Calculated properties

PBEsol+DMFT gives Ir₂Co₂NiAl₅ (space group P2/m, no. 10) a largest lasting moment of a d shell in the paramagnet of 0.221 μB, a largest instantaneous moment of a d shell of 1.341 μB and a mass enhancement of the quasiparticles of 1.341.
DFT (r2SCAN) gives BaZnIn3 (space group I4mm) an energy of formation of -0.48 eV/atom.
vdW-DF2 predicts that a neutral Nb vacancy (V_{Nb}) (site 1 of 2) in Ti₃Nb₂Ru₆Al (space group Pmm2, no. 25) (24-atom cell, from the pure elements) (remark: doubtful: it includes the strain energy of another functional's geometry) has a defect formation energy of 0.77 eV.
MVS predicts that Ta replacing Ti (Ta_{Ti}) in TiSi₂ (space group P3₂12, no. 153) (1 in 9) has a density of states within about 0.4 eV of the Fermi level of 0.339 states/eV per atom.